{"compound": "CdPbF6", "space_group": "R-3, no. 148", "system": "in the unit cell of MgPbF6", "method": "DFT-PBEsol", "wavenumber of the lowest-lying optical phonon at the Brillouin zone centre (negative if imaginary) [1/cm]": 84.79}